{"compound": "L12 Fe₃Ge", "system": "Ni_Ge, sublattice concentration 1/8", "method": "r2SCAN", "substitution energy [eV]": 0.60}
{"compound": "orthorhombic Ga₃ZnAu₄Ba₂", "space_group": "C222, No. 21", "system": "Si_Ga (4-fold site), sublattice concentration 1/9", "method": "PBEsol", "substitution energy [eV]": 0.04}